Simulation summary

At the r2SCAN meta-GGA level, ErCr$_4$Al$_8$ (I4/mmm) shows a net moment without 4f moments of 0.00 μB per formula unit. At the r2SCAN meta-GGA level, Pr$_8$CoGa$_3$ (P6$_3$mc) shows a net moment without 4f moments of 0.07 μB per formula unit, a magnetisation without 4f moments of 0.003 T and a spin polarisation at Fermi level percent without 4f moments of 39.